Computed values

At the DFT-PBEsol level, AlGa₇C₂O₈ (P1) shows a CBM effective mass of 0.29 mₑ.
According to DFT (r2SCAN), a two-dimensional (2D) nanosheet of GaTe has a valence band maximum below the vacuum level of 5.5 eV.
At the vdW-DF-cx level, Sr₂HfTiO₆ (Fm-3m) shows a cell volume per atom of 13 Å^3/atom.
Measurements on TiO2 (anatase, I41/amd) find an electron affinity of 3.9 eV. At the LDA+U level, anatase TiO₂(110) (d_slab = 6.7 Å) shows a CBM depth below vacuum of 4.1 eV.
At the DFT-PBEsol level, Al₂CoCu (P4/mmm) shows a cell volume per atom of 12 Å^3/atom.
At the SevenNet-l3i5 (machine-learned potential) level, Ca₃La₃Pb₂ (R-3m) shows a cell volume per atom of 33 Å^3/atom.
According to DFT-PBEsol, Hf_Zr in Zr₂Si (I4/mcm) (substituted fraction x = 1/16) has an energy of substitution of 0.1 eV.
At the DFT-PBE level, the (110) surface of Mg2Si (Fm-3m) (11.2 Å film) shows a valence band maximum below the vacuum level of 4.0 eV.
At the r²SCAN+rVV10 level, ZrPI (P3m1) shows a calculated band gap Eg of 1.8 eV.
At the DFT-PBE level, Al substituting for Zn in Mg3ZnS4 (P-6m2) (1 in 4) (remark: doubtful: it includes the strain energy of another functional's geometry) shows an energy of substitution of 0.4 eV.
At the DFT-PBEsol level, neutral Vac_C (site 2 of 3) in Hf₃Nb₂C₅ (C2/m) (30 atoms/cell) (remark: doubtful: it relaxed to a cell whose proportions differ from the given one's by over 8%) shows an electronic DOS in a window of about ±0.4 eV centered on the Fermi energy of 0.288 states/eV per atom.
According to r²SCAN+D4, Zn6S2Se3Te (P3m1) has a calculated widest gap in the density of states around EF of 0.824 eV and a calculated highest occupied to lowest unoccupied eigenvalue gap of 0.824 eV.
At the revPBE level, L10-ordered MnGa shows a calculated band gap Eg of 0.0 eV.
According to MEAM (force field), the (001) surface of PtCu4 (Immm) (6.6 Å film) has a surface energy γ of 1.4 J/m2.
At the DFT (LDA) level, a (001) film of TiSi2 (about 11 Å thick, with Ta for the outermost Ti) shows a workfunction of 4.4 eV.
According to PET-OMat-S (machine-learned potential), neutral C_N in TiHfCN (R3m) (28-atom supercell, referenced to the pure elements) has a formation energy E_f of 1.7 eV.
According to PET-OMat-S (machine-learned potential), Mn₄CoIr₃Si₄ (Pm) has a cell volume per atom of 13 Å^3/atom.
According to MACE-MPA-0 (machine-learned potential), ZnCdNi₄O₈ (F-43m) (remark: doubtful: the cell and its end members may not have kept one structure) has a ΔE_mix vs. Fd-3m ZnNi₂O₄ and Fd-3m CdNi₂O₄ of 11.91 meV per atom.
At the DFT-PBE level, SnGe₅(11-20) (P3m1) (d_slab = 8.4 Å, hydrogen termination) shows a CBM depth below vacuum of 3.8 eV.
According to DFT (r2SCAN), a neutral Hg vacancy (site 5 of 6) in Hg6Se5Te (P3m1) (36-atom cell, from the pure elements) has a formation energy E_f of 2.2 eV.
At the DFT-PBEsol level, Al substituting for Si in NbSiC2 (R3m) (1 in 7) shows an energy of substitution of -0.1 eV.
According to DFT (r2SCAN), the (010) surface of HgP4 (P21/c) (15.6 Å film) has a CBM depth below vacuum of 4.4 eV.
According to DFT-PBEsol, L12 PtCu₃(111) (d_slab = 4.3 Å) (remark: doubtful) has an electronic DOS in a window of about ±0.2 eV centered on the Fermi energy of 0.480 states/eV per atom.
At the DFT (r2SCAN) level, Hf3N4 (I-43d) shows a cell volume per atom of 15 Å^3/atom.